Computed values

a C dangling bond (backed by three Si) with Al in place of the C near the interface of SiO2 on the polar faces of 4H-SiC, 0.9 Å into the 4H-SiC from interface 2, the C face, (000-1), of 4H-SiC against SiO2
functional: HISS
remark: one site in one model; its depth differs with its charge; the same calculation in HSE06 missed its lab check
(0/-1) charge transition level above the VBM of 4H-SiC: 3.04 eV

pristine Al(111), O atom (bonded to C and Si; O-C 1.47 Å, O-Si 1.66 Å) of intact adsorbed Si(OEt)4, coverage 0.91 per nm²
functional: r²SCAN ΔSCF on r²SCAN+rVV10 geometries
remark: its lab check passed, but had no case like this; the hole is probably overscreened in this small cell
O 1s core-level binding energy (CLBE, Fermi-level reference, aligned to one measured peak): 533.59 eV

one O2 molecule on free-standing graphene with an O_4V_2 defect (a divacancy whose 4 rim atoms are O), in its physisorption well
functional: r²SCAN+rVV10
intramolecular O-O bond length: 1.230 Å
largest sheet-atom displacement: 0.03 Å
total spin magnetic moment: 2 Bohr magnetons

the reaction TaI5* + Al* → TaI4* + AlI* on Al-terminated Al3Ta(110) precovered with 17.2 Al per nm², 1.4 nm² cell
functional: optB88-vdW//rev-vdW-DF2
remark: the same calculation in rev-vdW-DF2 missed its lab check on clean surfaces' barriers; the surface itself rearranges; close to its periodic image, so may depend on the cell's size; the barrier may be too low, as DFT didn't follow the whole path; a lower minimum lies just before the saddle; DFT didn't follow the whole path
transition-state energy relative to the separately adsorbed reactants: 0.31 eV

F_i at the B20-CoSi(001)/Ru(0001) commensurate interface, one solute atom per 0.96 nm², matched at 5:15 surface cells, rotated by 11.6°, Ru strained by 2.5% and -1.4%
functional: DFT-r2SCAN
remark: this method missed its lab check; an idealized interface, with no sites tried inside the Ru; r2SCAN probably overstates its magnetism; may not be fully relaxed; the host has moments that may be an artifact; the interface was relaxed in a higher electronic state; the conductor would break within itself first
Δ(2γ_int) per solute atom in the Rice-Wang model, solute on the CoSi fracture surface (negative = embrittling): -3.67 eV
areal change in work of separation caused by the solute (negative if embrittling), solute on the CoSi fracture surface: -0.61 J/m^2

W(NtBu)2(NMe2)2 adsorbed on Si(100)-(2×1), with one F on each dimer atom, coverage 0.42 per nm², intact
functional: r²SCAN+rVV10
remark: not checked against measurements; at best metastable, as a reacted form is lower in r2SCAN+rVV10
adsorption energy, defined as E(adsorbate/surface) − E(surface) − E(free adsorbate): -1.00 eV

reaction Ru(cod)(CO)3* → Ru(cod)(CO)2* + CO* on Ru(0001) precovered with 7.5 O per nm², 1.59 nm² cell, cod: 1,5-cyclooctadiene
functional: harmonic transition-state theory on RPBE//rev-vdW-DF2
remark: a ligand is bound by another atom than usual; the barrier may be far too high, as the path may not begin at the reactant's lowest pose; may be too fast, as any rise to the separated fragments isn't counted
log10 k_fwd (s⁻¹) at 200 °C: 9.3
log10 k_fwd (s⁻¹) at 300 °C: 10.0
log10 k_fwd (s⁻¹) at 400 °C: 10.5

IrO2 (P4_2/mnm), rutile-type structure, in tension along [001], other stresses relaxed
functional: RPBE
true stress at 1% tensile strain: 4.55 GPa
true stress at 2.5% tensile strain: 11.5 GPa
true stress at 5% tensile strain: 22.7 GPa
true stress at 7.5% tensile strain: 33.1 GPa
true stress at 10% tensile strain: 41.8 GPa
true stress at 12.5% tensile strain: 46.6 GPa

hydroxylated monoclinic HfO2(-111), with 2.3 terminal OH, 2.3 bridging OH and 2.3 H2O per nm², C atom (in C4F5; bonded to 2 C and F; C-C 1.33 to 1.43 Å, C-F 1.36 Å) of reacted hexafluorobutadiene (split into F (on Hf) and C4F5 (on O)), coverage 0.76 per nm²
functional: r²SCAN ΔSCF on r²SCAN+rVV10 geometries
remark: not checked against measurements; other products may be lower
ΔBE(C 1s) vs. gas-phase C4F6 C bonded to 2 C and F: -1.97 eV
initial-state part of the C 1s shift (relative to C bonded to 2 C and F in gaseous C4F6): -0.93 eV
final-state (screening) part of the C 1s shift (relative to C bonded to 2 C and F in gaseous C4F6): -1.04 eV

Rh(cyclo[C(CHCH3)CHCHCHCH])(chd)* → Rh(chd)* + cyclo[C(CHCH3)CHCHCHCH]* on Rh(111), chd: 1,3-cyclohexadiene
functional: harmonic transition-state theory on optB88-vdW//rev-vdW-DF2
remark: the same calculation in rev-vdW-DF2 missed its lab check on barriers; an adsorbate's ring lies on the surface, and has nearly left its metal
log10 k_fwd (s⁻¹) at 200 °C: 6.8
log10 k_fwd (s⁻¹) at 300 °C: 8.0
log10 k_fwd (s⁻¹) at 400 °C: 8.8

wurtzite ZnO, Ag_Zn-Na_Zn, charge 0, Cs symmetry, atom: the defect's Na, with 4 O as neighbours
functional: RPBE at r²SCAN's lattice
Einstein frequency along the stiffest axis (all other atoms fixed): 301 cm⁻¹

gaseous OsF2, name: osmium difluoride
functional: binary-encounter-Bethe (BEB) theory on G0W0 levels//ωB97X-D3(BJ)
remark: not checked against measurements
peak total electron-impact ionisation cross-section: 8.24 Å²
electron energy at the peak of the ionisation cross section: 92 eV

O vacancy with added NH near the interface of amorphous HfO2 on amorphous SiO2, 1.2 Å into the amorphous HfO2 from interface 1
functional: TASK
remark: one site in one model; a metastable level in HSE06; the passivant doesn't stay bonded at the defect; includes a wider rearrangement of the stack; its depth differs with its charge; the same calculation in HSE06 missed its lab check
(+2/+1) charge transition level above the VBM of amorphous HfO2: 0.92 eV

amorphous Ga-Zn oxide (Ga:Zn = 1:1), Ga atom (with a share of the trapped electrons; neighbours O at 1.86, 1.90 and 1.95 Å; nearest metal Zn at 2.40 Å; 4.0 Å from the defect) at interstitial H (charge -1; as a hydroxyl; nearest metals Zn at 2.4 Å, Ga at 2.4 Å, Zn at 2.4 Å, Zn at 2.6 Å and Ga at 3.2 Å)
functional: DFT-r2SCAN
remark: such values missed their lab check; a learned potential made the glass; metals trap two of the electrons; includes a lasting rearrangement of the glass
C_Q(⁷¹Ga): -23.8 MHz
electric field gradient asymmetry parameter: 0.64

amorphous Zn2SiO4, reaction Zn-O + H2 → Zn-H + H-O of one molecule with one Zn-O bond, at one 2.07 Å bond picked as typical, with the attacked Zn bonded to 5 O, and the leaving O to 1 Si and 3 Zn at angles of 96°, 117° and 121° to the bond
functional: r²SCAN+rVV10
remark: barely checked against measurements; a learned potential made the glass; probably about 0.2 eV too low, to judge by coupled cluster on molecules; the search is unsure in glasses with a metal; reducing the cations instead may be far more favourable; a higher saddle may lie on the way
ΔE‡ (relative to the separated gas molecule and glass): 1.82 eV
transition-state energy above the molecule's lowest state beside the bond: 1.04 eV

hydroxylated α-cristobalite SiO2(101) (single silanols, 4.9 OH/nm²), band of the rock of CH3 bonded to N (the highest in wavenumber of 3 such; 3 modes per cell) at the reacting site before the step O-Mo(NMe2)3* → O-MoH(NMe2)2* + MeN=CH2 (earlier: Mo(NMe2)4 binds at O-H and loses NMe2 as HNMe2), 1.6 nm² cell
functional: DFT-PBEsol
remark: not checked against measurements; rough, from few k-points
sum of the two in-plane components of the infrared intensity per cell: 8.3 km/mol

TiSi (Pnma), Pt diffusion via vacancies, on Ti's site, paired with a vacancy of Ti, axes b < c < a
functional: RPBE on r²SCAN geometries
remark: not checked against measurements
solute–vacancy binding energy (positive = attractive): 0.50 eV

oxidation of the Si-H bond of SiF3-H by H2O2 in aqueous HCl, 3 further explicit waters, etchant at 1 mol/L, its parts already together, multistep oxidation
functional: ωB97M-V/SMD//B3LYP-D4
remark: this method missed its lab check; the change with temperature is unreliable
effective activation Gibbs energy at 80 °C (maximum rise above the lowest preceding minimum, reactants included): 105.8 kJ mol⁻¹
log₁₀(k_TST/s⁻¹) per bond (80 °C, [preassociated etchant] = 1 M): -2.8

ScAl (Pm-3m), Re diffusion via vacancies, starting from Re on Sc's site and a vacancy of Sc, whose lowest pair has Re moved to Al's site, rich limits set by the pure elements or spontaneous vacancies, ignoring other compounds
functional: RPBE on r²SCAN geometries
remark: the same calculation in r2SCAN missed its lab check; diffusion in real samples may be far faster
Q with thermal equilibrium vacancies (Sc-rich limit): 2.12 eV
Q with thermal equilibrium vacancies (Al-rich limit): 1.25 eV

bilayer of GaSe-type Ga2SSe (S-Ga-Ga-Se from the bottom) on HfS2 midway between AbC AbbA and AbC BccB stacking, sites lettered from the bottom, anions in capitals, strained to a common lattice
functional: rev-vdW-DF2
remark: not checked against measurements
Δφ (electrostatic potential in vacuum, above minus below): 275.9 mV

Sr-doped polar orthorhombic Hf0.25Zr0.75O2 (Pca2₁) with Sr on 3.12% of cation sites and charge-compensating vacancies on 1.56% of O sites, stress-free, one quasi-random Zr24Hf7SrO63 cell, uniform polarization reversal through the tetragonal structure
functional: DFT (LDA)
remark: not checked against measurements
polarization switching barrier: 39.5 meV per formula unit
energy of the switched state referenced to the as-built state, dopants staying on the same sites: 25.7 meV per formula unit
ferroelectric polarization P_s along c, half of the total reversal 2P_s: 50.7 μC/cm2

In2O3 (Ia-3) with I on 2.08% of the O sites (9.5×10²⁰ cm⁻³), periodic array of neutral dopants, at the undoped r2SCAN lattice, no spin-orbit coupling
functional: DFT-r2SCAN
remark: not checked against measurements
rms electron–defect scattering matrix element of the dopant multiplied by supercell volume Ω, for q = 0.62 Å⁻¹ at 1.21 eV from the conduction band edge: 32 eV Å³

adsorbed B2H6 on fluorinated bixbyite-phase In2O3(111) with a bridging F density of 3.4 nm⁻², coverage 0.56 per nm², intact
functional: r²SCAN+rVV10
remark: at best metastable, as a reacted form is lower in r2SCAN+rVV10
adsorbate charge state from Bader charge analysis (net charge, electron gain negative): 0.05 e
VL shift upon adsorption: -0.25 eV

(001)-oriented polar orthorhombic ZrO2 (space group Pca2_1) between short-circuited titanium-terminated TiN(111) electrodes, 8 cation planes thick, rock-salt TiN strained to fit the film, abrupt single-domain model, polarization counted from cubic fluorite, with 1/2 O added for each outermost cation at its top interface, polarized toward the top interface, at the interface that the polarization points toward
functional: r²SCAN+rVV10
remark: not checked against measurements; the film reconstructed here
interfacial O–Ti contact density (O in the film, Ti in the electrode): 33.8 per nm²
closest O(film)···Ti(electrode) contact: 2.01 Å
average O(film)–Ti(electrode) contact distance: 2.18 Å
interfacial Zr–Ti contact density (Zr in the film, Ti in the electrode): 22.5 per nm²
closest Zr(film)···Ti(electrode) contact: 2.94 Å
average Zr(film)–Ti(electrode) contact distance: 3.28 Å

Pd at the Ir(111)/TiN(111) coincidence interface with Ti-terminated TiN, one solute atom per 1.02 nm², matched at 16:13 surface cells, rotated by 13.9°, TiN strained by 0.8% and 0.8%
functional: DFT-r2SCAN
remark: not checked against measurements; an idealized interface, with no sites tried inside the TiN; the conductor would break within itself first
free-surface segregation energy of a solute from a substitutional site in bulk Ir to the Ir fracture surface (negative if bound): -0.56 eV

amorphous In-Ga-O with In:Ga = 1:2, Ga atom (neighbours O at 1.81, 1.88 and 2.11 Å; H at 1.63 Å; nearest metal Ga at 2.63 Å; 1.62 Å from the defect) at an O vacancy holding one H (charge 0; as H on metal; the missing O was bonded to 3 Ga; nearest metals Ga at 1.6 Å, Ga at 1.9 Å, Ga at 2.3 Å, In at 3.3 Å and In at 3.7 Å)
functional: HSE06 on r²SCAN geometries
remark: a learned potential made the glass; it may ionize in a larger cell; this form is never the stable one in HSE06
integrated s spin density within the atom's PAW sphere: 0.015 electrons
n_p↑ − n_p↓ within the atomic PAW sphere: 0.041 electrons
spin-up minus spin-down d occupation in the atom's PAW sphere: 0.017 electrons

I* on Si-terminated NbSi2(10-12) with O preadsorbed at a coverage of 11.7 nm⁻², 1.53 nm² cell
functional: optB88-vdW//rev-vdW-DF2
remark: the same calculation in rev-vdW-DF2 missed its lab check on clean surfaces; the surface itself rearranges; the layer rearranges into a higher form than its reference, and a lower one may exist; the layer has a lower arrangement that the search missed; may include a further rebuilding of the surface
energy of adsorption (negative = exothermic): -2.13 eV
weakening of adsorption relative to the clean surface (positive if weaker): 0.64 eV

alpha-quartz GeO2 (P3_121), V_Ge-H_i, charge 0, C1 symmetry, local vibrational mode: the highest of 4, mainly a stretch of O-H
functional: DFT-r2SCAN
harmonic wavenumber: 3661 cm⁻¹
harmonic LVM frequency ω after D-for-H substitution at the defect: 2666 cm⁻¹
harmonic wavenumber after ¹⁶O → ¹⁸O isotopic substitution of one oxygen atom 0.97 Å from the defect's hydrogen: 3649 cm⁻¹

HfZrO4 (Pc), Y on Zr's site, polar orthorhombic phase, Hf and Zr in alternate (001) planes, charge +1, spin 1, about C1 symmetry, nucleus: O with 2 Hf at 2.06 to 2.34 Å, 1 Zr at 2.18 Å and 1 O at 2.34 Å, 2.93 Å from the atom with the most spin
functional: DD-PBE0 on HSE06 geometries
remark: a lower, rearranged state exists
isotropic ¹⁷O HFCC: -20.2 MHz
anisotropic ¹⁷O hyperfine coupling constant b (A∥ = a + 2b): -25.9 MHz
e²qQ/h for ¹⁷O: -5.14 MHz
net spin within the atom's Voronoi cell: 0.338 electrons

amorphous phase of In-Ga-Zn-O with 3:2:1 cation stoichiometry, O atom (bonded to 1 In and 2 Ga; 3.07 Å from the defect) at an O vacancy holding two H (charge +2; as one H on metal and a hydroxyl; the missing O was bonded to 2 In, 1 Ga and 1 Zn; nearest metals Zn at 1.8 Å, Ga at 1.9 Å, In at 2.8 Å, In at 2.8 Å and In at 3.2 Å)
functional: HSE06 on r²SCAN geometries
remark: such values missed their lab check; a learned potential made the glass
C_Q(¹⁷O): 6.54 MHz

SiH3SiH2SiH2* → SiH3SiH2* + SiH2* on the Si-terminated HfSi(210) surface (b < c < a)
functional: RPBE//rev-vdW-DF2
remark: not checked against measurements; an adsorbate has partly split
reaction energy E_rxn, non-interacting separate adsorbates: -0.26 eV

YAG (Y3Al5O12), point defect Br_O
functional: r²SCAN with HSE06 band edges
remark: a charge may not be stable; an unsure finite-size correction; the carriers may be the host's own; the host's gap may be too narrow; this method missed its lab check
(4+/5+) charge transition level above the VBM: 0.08 eV
(4+/5+) charge transition level below the CBM: 6.17 eV